DFT results

With r²SCAN+rVV10, we obtain for the reaction Si-CH3 + HBr → Si-Br + CH4 of one molecule with one Si-CH3 bond in amorphous organosilicate dielectric (SiCOH) averaging 0.33 methyl groups per silicon atom (simulated as Si₃₀C₁₀O₅₅H₃₀) (at the top of the barrier for cleaving one typical 1.83 Å bond between the attacked Si center with 3 O and 1 C ligands and a leaving C connected to 3 H and 1 Si at 110, 110 and 112 degrees to that bond) (remark: the glass is a bond-switching model) an imaginary vibrational frequency with the remaining glass atoms frozen of 345 cm^-1, a Si–C distance (attacked atom to leaving atom) of 2.16 Å, a d(Si–Br) between the attacked atom and the Br from the molecule of 2.95 Å, a distance between the Br of the molecule and the transferred H of 1.92 Å and a leaving C–transferred H separation of 1.25 Å.

With r²SCAN+rVV10, we obtain for the reaction Hf-O + H2S → Hf-SH + H-O of one molecule with one Hf-O bond in HfO₂ in non-crystalline form (at one 2.08 Å bond picked for a low transition state and for a low product, with the attacked Hf bonded to 6 O, and the leaving O to 3 Hf at angles of 106° and 147° to the bond, at the transition state) (remark: a learned potential made the glass; other bonds change too; the highest of 2 saddles; the attacked bond doesn't fully break; a higher saddle may lie on the way) an imaginary vibrational frequency with the remaining glass atoms frozen of 442 cm^-1, a Hf–O distance (attacked atom to leaving atom) of 2.12 Å, a d(Hf–S) between the attacked atom and the S from the molecule of 2.66 Å, a distance between the S of the molecule and the transferred H of 2.65 Å and a leaving O–transferred H separation of 0.97 Å.

With r²SCAN+rVV10, we obtain for the reaction Ge-S + HCl → Ge-Cl + H-S of one molecule with one Ge-S bond in GeS₂ in non-crystalline form (at the saddle point for breaking one 2.35 Å bond between the attacked Ge (bonded to 2 S) and the leaving S (bonded to 2 Ge, bond angle 83°), selected for its low transition state) (remark: a learned potential made the glass; the attacked bond doesn't fully break) an imaginary vibrational frequency with the remaining glass atoms frozen of 105 cm^-1, a Ge–S distance (attacked atom to leaving atom) of 2.46 Å, a d(Ge–Cl) between the attacked atom and the Cl from the molecule of 2.65 Å, a distance between the Cl of the molecule and the transferred H of 1.39 Å and a leaving S–transferred H separation of 1.93 Å.

With r²SCAN+rVV10, we obtain for the reaction Zn-O + NH3 → Zn-NH2 + H-O of one molecule with one Zn-O bond in ZnSnO₃ in non-crystalline form (at one 1.96 Å bond picked for a low product, with the attacked Zn bonded to 4 O, and the leaving O to 3 Zn and 1 Sn at angles of 98°, 109° and 148° to the bond, at the transition state) (remark: a learned potential made the glass; other bonds change too; the attacked bond doesn't fully break) an imaginary vibrational frequency with the remaining glass atoms frozen of 201 cm^-1, a Zn–O distance (attacked atom to leaving atom) of 2.45 Å, a d(Zn–N) between the attacked atom and the N from the molecule of 1.99 Å, a distance between the N of the molecule and the transferred H of 1.14 Å and a leaving O–transferred H separation of 1.39 Å.

With r²SCAN+rVV10, we obtain for the reaction Ge-Se + H2 → Ge-H + H-Se of one molecule with one Ge-Se bond in GeSe in non-crystalline form (TS structure for a 2.52 Å scissile bond chosen as representative, where the attacked germanium has 3 Se ligands and the leaving selenium binds 2 Ge at 109° to the bond) (remark: a learned potential made the glass; the attacked bond doesn't fully break) an imaginary vibrational frequency with the remaining glass atoms frozen of 872 cm^-1, a Ge–Se distance (attacked atom to leaving atom) of 2.83 Å, a distance between the attacked Ge and the attacking H of the molecule of 1.66 Å, a d(H_attacking–H_transferred) of 1.26 Å and a leaving Se–transferred H separation of 1.65 Å.

With r²SCAN+rVV10, we obtain for the reaction Ti-O + CH3OH → Ti-OCH3 + H-O of one molecule with one Ti-O bond in TiO₂ in non-crystalline form (at the saddle point for breaking one 1.84 Å bond between the attacked Ti (bonded to 6 O) and the leaving O (bonded to 2 Ti, bond angle 101°), selected for its low transition state) (remark: a learned potential made the glass; other bonds change too) an imaginary vibrational frequency with the remaining glass atoms frozen of 55 cm^-1, a Ti–O distance (attacked atom to leaving atom) of 2.62 Å, a d(Ti–O) between the attacked atom and the O from the molecule of 2.05 Å, a distance between the O of the molecule and the transferred H of 0.98 Å and a leaving O–transferred H separation of 1.62 Å.